{"formula": "OH-terminated α-cristobalite SiO₂(101) bearing 4.9 single Si–OH groups per square nanometer", "case": "surface O atom (bonded to Si; accepting an H bond from N, accepting an H bond from O; 0.5 Å below the adsorbate-free surface's top heavy atom) beside reacted Zr(NEt2)4 (turned into C16H42N4Zr (with H2 from the slab, on O)), adsorbate coverage of 0.61 per nm²", "xc": "PBEsol ΔSCF on r2SCAN+rVV10 geometries", "remark": "its lab check passed, but had no case like this; other products may be lower", "BE(O 1s) relative to E_vac of the surface prior to adsorption (single-line experimental calibration) [eV]": 535.37, "O 1s BE shift from the substrate signal [eV]": -2.57}
{"formula": "clean (001)-oriented monoclinic HfO₂ surface", "case": "O atom (bonded to C, and to Hf of the surface) of intact adsorbed acetic acid, adsorbate coverage of 0.95 per nm²", "xc": "r2SCAN ΔSCF on r2SCAN+rVV10 geometries", "remark": "its lab check passed, but had no case like this; the surface is metastable, as it has a lower form; at best metastable, as a reacted form is lower; a bond of the surface opens", "BE(O 1s) relative to E_vac of the surface prior to adsorption (single-line experimental calibration) [eV]": 537.28, "O 1s BE shift from the substrate signal [eV]": 1.23, "O 1s XPS shift due to initial-state effects, measured from the substrate's own peak [eV]": 0.36, "final-state contribution to the O 1s core-level shift relative to the substrate peak [eV]": 0.87}